First-principles data

PBE predicts that a 2D sheet of GaNbS<sub>4</sub> has a mean nearest-neighbor separation of 2.473 Å, a thickness between the outermost atoms of 3.150 Å, a cell length a of 3.457 Å, a cell parameter along the b axis of 5.755 Å and a ⟨d<sub>NN</sub>⟩ (Ga site, 6-fold coordination) of 2.535 Å.
r2SCAN predicts that LiAl<sub>3</sub> [P6<sub>3</sub>/mmc, No. 194] (at the lattice parameters of LiZn<sub>3</sub>) has a mean nearest-neighbor separation of 2.659 Å and a ⟨d<sub>NN</sub>⟩ (Al site, 12-fold coordination) of 2.693 Å.
PBE predicts that TiVC<sub>2</sub> [R-3m, No. 166] ([1-100], [0001] shear strain component = +1.12%) has a mean nearest-neighbor separation of 2.097 Å, a shortest center-to-vertex distance in the Ti coordination polyhedron of 2.135 Å and a maximum first-shell Ti–neighbour separation r<sub>max</sub> of 2.152 Å.
PBE gives a 2D sheet of CdGeCl<sub>6</sub> (at the lattice parameters of CdSiCl<sub>6</sub>) a mean nearest-neighbor separation of 2.375 Å, a thickness between the outermost atoms of 2.767 Å and a ⟨d<sub>NN</sub>⟩ (Ge site, 6-fold coordination) of 2.336 Å.
PBEsol gives Mg2InAl3O8 [Cm] (on the lattice of Cd2InAl3O8) a mean nearest-neighbor separation of 1.968 Å and a ⟨d<sub>NN</sub>⟩ (Mg site, 4-fold coordination) of 2.020 Å.
LDA gives a 2D sheet of NiPS<sub>3</sub> (under an in-plane biaxial strain of +4.5%) (remark: doubtful) a mean nearest-neighbor separation of 2.136 Å, a thickness between the outermost atoms of 2.754 Å, a shortest center-to-vertex distance in the Ni coordination polyhedron of 2.374 Å and a maximum first-shell Ni–neighbour separation r<sub>max</sub> of 2.374 Å.
PBEsol gives cattierite (CoS<sub>2</sub>) (nonmagnetic calculation) (remark: doubtful) a mean nearest-neighbor separation of 2.232 Å.
PBE gives HfSn<sub>3</sub>O<sub>8</sub> [Immm, No. 71] (at the lattice parameters of HfTi<sub>3</sub>O<sub>8</sub>) a mean nearest-neighbor separation of 2.004 Å and a ⟨d<sub>NN</sub>⟩ (Sn site, 6-fold coordination) of 2.008 Å.